Calculated properties

G0W0@ωB97X-D3(BJ)//ωB97X-D3(BJ) run on gaseous Ru(EtCp)Et(CO), name: carbonyl(ethyl)(ethylcyclopentadienyl)ruthenium (remark: not checked against measurements) finished: binding energy of occupied level 1 counted down from the HOMO, degenerate levels counted once = 7.5 eV, binding energy of occupied level 2 counted down from the HOMO, degenerate levels counted once = 7.6 eV, binding energy of occupied level 3 counted down from the HOMO, degenerate levels counted once = 8.3 eV, binding energy of occupied level 4 counted down from the HOMO, degenerate levels counted once = 8.9 eV, binding energy of occupied level 5 counted down from the HOMO, degenerate levels counted once = 9.4 eV, binding energy of occupied level 6 counted down from the HOMO, degenerate levels counted once = 10.1 eV